Simulation summary

Formula	Space group	Case	Theory	Result
CrFe3Sc2	#194	-	r2SCAN + spin-orbit coupling	MAE per unit volume 0.32 MJ/m³; MCA energy 0.045 meV per magnetic atom; μ₀H_K 2.2 T; magnetic hardness parameter κ 1.75; theoretical maximum energy product 26 kJ/m³
Ba2O6OsPb	#2	-	r2SCAN	principal EFG component Vzz at the Os site -12.5 ×10²¹ V/m²; EFG asymmetry parameter η at the Os site 0.43; magnitude of e²qQ/h at the Os site 259 MHz; highest Os NQR frequency 134 MHz
ordered Hg0.5Cd0.5Te	#31	manganese substituting for cadmium, growth conditions most conducive to defect formation	r2SCAN+rVV10 with HSE06 band edges	formation energy ΔEf with the Fermi level at the center of the bandgap 0.06 eV
AuTi5Zn4	#47	-	r2SCAN	net magnetic moment μ 0.00 Bohr magnetons per atom